Calculated properties

Compound	System	Functional	Remark	Result
gaseous InCl2(dmp)	name: dichloro(3-dimethylaminopropyl)indium	G0W0@ωB97X-D3(BJ)//ωB97X-D3(BJ)	not checked against measurements	electron binding energy of occupied level 8, numbered downward from the highest with degenerate levels taken together 13.5 eV; electron binding energy of occupied level 9, numbered downward from the highest with degenerate levels taken together 14.0 eV; electron binding energy of occupied level 10, numbered downward from the highest with degenerate levels taken together 14.0 eV; electron binding energy of occupied level 11, numbered downward from the highest with degenerate levels taken together 15.1 eV; electron binding energy of occupied level 12, numbered downward from the highest with degenerate levels taken together 15.7 eV; electron binding energy of occupied level 13, numbered downward from the highest with degenerate levels taken together 16.5 eV
GaAs	Zn_Ga–V_Ga center, μ_tot(q = -1) = 1 μB, μ_tot(q = -2) = 0 μB	HSE06 + one-dimensional multiphonon theory	the same atoms are lower as another defect; the spin is unsure; the pair isn't bound at some charges; from an extrapolated curve; other routes probably dominate; such values missed their lab check badly, and real capture can be far faster	electron capture cross section by direct multiphonon emission at 300 K for the defect in charge state -1 3.1e-24 cm²; electron capture cross section by direct multiphonon emission at 450 K for the defect in charge state -1 3e-22 cm²; direct multiphonon electron capture coefficient at 300 K for the defect in charge state -1 1.5e-16 cm³/s; hole capture cross section by direct multiphonon emission at 300 K for the defect in charge state -2 1e-15 cm²; hole capture cross section by direct multiphonon emission at 150 K for the defect in charge state -2 3.2e-17 cm²; hole capture cross section by direct multiphonon emission at 450 K for the defect in charge state -2 5.6e-15 cm²